First-principles data

orthorhombic CaZrO3 in #62 by GGA-PBEsol => self-trapped hole (STH) stabilization energy obtained by solving the polaron equations 0.65 eV, energy of the self-trapped hole level above the valence band edge, obtained by solving the polaron equations 1.96 eV, RMS radius of the self-trapped hole 1.8 Å, largest single-atom displacement induced by the self-trapped hole (STH) 0.18 Å, EST (electron, polaron equations) 0.00 eV, self-trapped electron level below the conduction band edge (polaron equations) 0.00 eV